| Compound | System | Method | Remark | Thermochemical threshold energy at 0 K [eV] |
|---|---|---|---|---|
| the gas-phase dissociative ionization e⁻ + ReOF3 → ReF3 + O⁺ + 2 e⁻ | - | B2GP-PLYP-D3(BJ)//ωB97X-D3(BJ) | not checked against measurements | 20.00 |
| the gas-phase dissociative electron attachment e⁻ + nPrCHO → CH3CH2CH2CO⁻ + H | parent molecule: butanal | CCSD(T)//ωB97X-D3(BJ) | not checked against measurements | 3.32 |
| gas-phase dissociative electron attachment e⁻ + TiCp(NH2) → TiCp + NH2⁻ | - | B2GP-PLYP-D3(BJ)//ωB97X-D3(BJ) | not checked against measurements; a ground state's spin is unsure | 3.60 |
| gas-phase dissociative ionization e⁻ + Zr(NMe2)2(OH) → Zr(NMe2)2 + OH⁺ + 2 e⁻ | - | PBE0-D3(BJ)//ωB97X-D3(BJ) | not checked against measurements; a ground state's spin is unsure | 18.45 |
| gas-phase dissociative electron attachment e⁻ + Ta(SiMe3)Cl4 → TaCl4⁻ + SiMe3 | - | r2SCAN-D4//ωB97X-D3(BJ) | not checked against measurements; a ground state's spin is unsure | 0.29 |
| the gas-phase dissociative ionization e⁻ + SeOF3 → SeOF2 + F⁺ + 2 e⁻ | - | PBE0-D3(BJ)//ωB97X-D3(BJ) | not checked against measurements | 18.37 |
| electron-induced loss of a singly charged chlorine cation from gas-phase MoOCl4 leaving neutral MoOCl3 and 2 free electrons | - | CCSD(T)//ωB97X-D3(BJ) | not checked against measurements; some of this molecule's thresholds have a large triples correction | 14.93 |
| gas-phase dissociative ionization e⁻ + HfCl3(NEtMe) → HfCl3⁺ + NEtMe + 2 e⁻ | - | ωB97M-V//ωB97X-D3(BJ) | not checked against measurements | 12.00 |
| the gas-phase dissociative ionization e⁻ + InClBr → InBr + Cl⁺ + 2 e⁻ | - | r2SCAN-D4//ωB97X-D3(BJ) | not checked against measurements | 15.13 |
| gas-phase ion-pair formation e⁻ + AlMe2(iBu) → AlMe2⁻ + iBu⁺ (rearranged) + e⁻ | - | CCSD(T)//ωB97X-D3(BJ) | not checked against measurements | 9.00 |
| gas-phase dissociative electron attachment e⁻ + P(vinyl) → P⁻ + C2H3 | - | PBE0-D3(BJ)//ωB97X-D3(BJ) | not checked against measurements | 2.87 |
| gas-phase DEA reaction CrO2Cl2 + e⁻ → CrOCl2 + O⁻ | - | r2SCAN-D4//ωB97X-D3(BJ) | not checked against measurements; the double hybrid and the other functionals disagree | 3.19 |
| gas-phase dissociative ionization e⁻ + Nb(NtBu)H3 → Nb(NtBu)H2⁺ (rearranged) + H + 2 e⁻ | - | CCSD(T)//ωB97X-D3(BJ) | not checked against measurements; some of this molecule's thresholds have a large triples correction; a ground state's spin is unsure | 10.28 |
| dissociative electron ionisation of an isolated VOBr3 molecule into VOBr2⁺, atomic bromine and 2 outgoing electrons | - | B2GP-PLYP-D3(BJ)//ωB97X-D3(BJ) | not checked against measurements | 12.18 |
| gas-phase ion-pair production with cation rearrangement (e⁻ + CH3CHF → CH3CH⁺ + F⁻ + e⁻) | parent molecule: 1-fluoroethyl radical | ωB97M-V//ωB97X-D3(BJ) | not checked against measurements | 9.09 |
| dissociative electron ionisation of an isolated CHClBr2 molecule into CHClBr⁺, atomic bromine and 2 outgoing electrons | - | B2GP-PLYP-D3(BJ)//ωB97X-D3(BJ) | this method's mean absolute error is over its lab check's limit | 10.59 |